DFT results

formula; symmetry; case; theory; remark; net spin on the atom (in its Voronoi cell) [electrons]
4H-silicon carbide; -; (S_C–Ti_Si) defect complex, 4H polytype, charge +1, spin 1/2, on the quasi-cubic site of C and the quasi-cubic site of Si, about Cs symmetry, nucleus: Si with 4 C at 1.84 to 1.94 Å, 2.7 Å from the atom with the most spin, mean of 2 alike; r2SCAN on HSE06 geometries; not fully relaxed; 0.020
HfO2; Pca21; Si on Hf's site next to a vacancy of O, charge -3, spin 1/2, on the O site with 3 Hf at a mean 2.10 Å, about C1 symmetry, nucleus: Hf with 7 O at 2.06 to 2.26 Å, 5.48 Å from the atom with the most spin; DD-PBE0 on HSE06 geometries; the electron may be partly the host's own; 0.007